HSE06 with spin–orbit coupling gives the InxAl1−xSb (x = 0.6875)/InxGa1−xSb (x = 0.75) heterojunction on a (001) In0.875Ga0.125Sb substrate (remark: a layer has next to no gap) a ΔEc (second layer relative to the first layer) of -0.421 eV, a ΔEv (first layer relative to the second layer) of -0.118 eV, a calculated energy gap of the first layer of 0.539 eV and a calculated energy gap of the second layer of 0.000850 eV.
r²SCAN+rVV10 gives Fm-3m BaF2(110) on F-43m BN(110) an interfacial work of separation of 0.827 J m-2, a closest atomic contact across the interface of 1.48 angstrom and an interface dipole potential step ΔV of -2.60 eV.
r²SCAN+rVV10 predicts that a film of CsCl-type PrHg(100) on η′-Cu6Sn5(001) has an interfacial work of separation of 2.53 J m-2, a closest atomic contact across the interface of 2.58 angstrom and a work function difference (film minus the substrate) of -1.43 eV.
r²SCAN+rVV10 gives Fm-3m Au(111) on P-3m1 Nd2O3(0001) (remark: this method failed a lab check: work of separation) an interfacial work of separation of 0.791 J m-2.
r²SCAN+rVV10 with HSE06 band edges gives the tetragonal copper tungsten sulfide (001)/cubic zinc selenide (100) interface a ΔEv (film relative to the substrate) of -1.34 eV and a ΔEc (film relative to the substrate) of -1.38 eV.
r²SCAN+rVV10 gives a film of bcc tantalum(100) on cubic calcium sulfide (100), lattice match 2 (remark: this method failed a lab check: work of separation) an interfacial work of separation of 1.14 J m-2.
r²SCAN+rVV10 with HSE06 band edges gives the monoclinic gallium oxide (100)/chalcopyrite silver gallium telluride (103) interface a ΔEv (film relative to the substrate) of -2.71 eV and a ΔEc (film relative to the substrate) of 0.399 eV.
r²SCAN+rVV10 predicts that P6222 TaGe2(10-11) on P2/c YTaO4(001) has a closest atomic contact across the interface of 1.98 angstrom and an interface dipole potential step ΔV of -0.0714 eV.
r²SCAN+rVV10 gives a film of cubic sodium chloride (110) on orthorhombic BaSiN2(010) an interfacial work of separation of 0.388 J m-2, a closest atomic contact across the interface of 2.66 angstrom and an interface dipole potential step ΔV of 1.29 eV.
r²SCAN+rVV10 with HSE06 band edges predicts that the trigonal SrMg2As2(0001)/cubic tin telluride (111) interface has a ΔEv (film relative to the substrate) of -0.849 eV and a ΔEc (film relative to the substrate) of 0.754 eV.
DFT-PBEsol predicts that MoFeP [#62] has a bulk modulus K of 297 GPa.
r²SCAN with HSE06 band edges predicts that the Lu3Si5/silicon(111) interface has an n-type barrier height of 0.149 eV and a p-type barrier height of 0.970 eV.